Simulation summary

With HSE06 on r2SCAN geometries, we obtain for an O atom (bonded to 4 Zn; 3.23 Å from the defect) at an O vacancy (charge +2; the missing O was bonded to 4 Zn; nearest metals Zn at 2.4 Å, Zn at 2.5 Å, Zn at 2.5 Å, Zn at 2.7 Å and Zn at 3.6 Å) in amorphous Ga-Zn-O with Ga:Zn = 1:5 (remark: such values missed their lab check; a learned potential made the glass) a quadrupole coupling C_Q of ¹⁷O of 1.37 MHz.
Calculations on the etch step (*O)Si(OH)3 + HF(g) → *OH + SiF(OH)3(g) (HF breaking the last Si-O back bond; once the site has reacted with 2 H2O) on amorphous SiO2 with a surface OH density of 4.1 nm⁻² (Si center with Si-O distances of 1.61, 1.61, 1.63 and 1.65 Å before reaction, 1.63 Å bond cleaved, 1.45 nm² simulation cell) with r2SCAN+rVV10 (remark: one patch of a glass that a learned potential made; one site of one small amorphous model; the surface is metastable, as it has a lower form) yield a zero-point correction to the activation barrier (from the adsorbed state) of -0.04 eV, a zero-point correction to the transition-state energy (relative to the separated reactants) of 0.04 eV, a zero-point correction to the adsorption energy before reaction of 0.08 eV and a zero-point correction to the reaction energy (from the separated reactants to the separated products) of 0.01 eV.